Na2CrO4 (Cmcm): calculated and measured properties

Density: calculated: DFT-PBEsol 2.806 g/cm³; DFT (r2SCAN) 2.84 g/cm³; r²SCAN+U 2.84 g/cm³; r²SCAN+rVV10 2.9 g/cm³ | experiment: 2.7 g/cm³
Cohesive energy: calculated: DFT (r2SCAN) 4.49 eV/atom; r²SCAN+rVV10 4.57 eV/atom | experiment: 2950.1 kJ/mol, or 4.368 eV per atom (enthalpy of atomisation at 298 K)
Formation energy: calculated: r²SCAN+U -2 eV/atom; r²SCAN+rVV10 -2.086 eV/atom; DFT (r2SCAN) -2.063 eV/atom; DFT-PBEsol -1.984 eV/atom | experiment: -317.6 kcal/mol, or -1.967 eV/atom (formation enthalpy, 298 K); -1329 kJ/mol, or -1.968 eV/atom (formation enthalpy, orthorhombic, 298 K); -1342.2 kJ/mol, or -1.9873 eV/atom (formation enthalpy, 298 K)